Calculations on FeRu3 (P-6m2) (double counting: fixed, bands: pbesol, kelvin: 600) with PBEsol+DMFT at 600 K with a fixed double counting yield a magnetic ions' share of the states at the poorer edge of the gap by DMFT, taken as 0 if there is no gap or a wide band sets it of 0.00 %.